Calculated properties

Crystal & Space group & Case & Theory & Remark & Highest phonon wavenumber at q = 0 (without LO–TO splitting) [cm⁻¹] \\
\hline
NiSiO3 & R-3 & - & DFT (PBEsol) & without LO-TO splitting & 752 \\
CoNi₅ & P4/mmm & uniaxial strain ε = +1.6% along [110] & DFT (PBEsol) & without LO-TO splitting & 298 \\
Zr₂RuZn & P4/mmm & - & PET-OMat-S (machine-learned potential) & without LO-TO splitting & 218 \\
La₃RuZn₂ & P4/mmm & (001) biaxial strain, ε∥ = -2.4%, ε⊥ = 0 & hybrid DFT (HSE06) & without LO-TO splitting & 145 \\
Cu2PbCl6 & R3 & - & HSE06+D3(BJ) & without LO-TO splitting & 287 \\
In3GaPAs3 & Amm2 & - & DFT (LDA) & without LO-TO splitting & 305 \\
NiAs-type AlP & P6₃/mmc & at a pressure of 2 GPa & GFN1-xTB (tight binding) & without LO-TO splitting & 280 \\
Ir₅Pt & Cmmm & - & DFT (r2SCAN) & without LO-TO splitting & 196 \\
Sc₃GeSe₂ & Immm & uniaxial strain ε = -3% along [100] & hybrid DFT (HSE06) & without LO-TO splitting & 275 \\
Sr2CuO2I & R-3m & - & DFT (LDA) & without LO-TO splitting & 674 \\
HfAs₂O₆F₂ & P3̄m1 & - & rVV10 & without LO-TO splitting & 961 \\
WC-type MoN & P6̄m2 & - & DFT (LDA) & without LO-TO splitting & 521 \\